Calculated properties

Calculations on the reaction GeH4(g) + H* → GeH3* + H2(g) (exchange with a surface group; the molecule's Ge atom gives one of its own H atoms to the leaving group, and takes the surface's) at a surface Si atom on H-passivated Si(111) (1.15 nm² cell) with r2SCAN+rVV10 yield a ZPE contribution to the adsorption energy of the precursor state before reaction of 0.02 eV and a ZPE contribution to the overall reaction energy, with reactants and products both at infinite separation of -0.11 eV.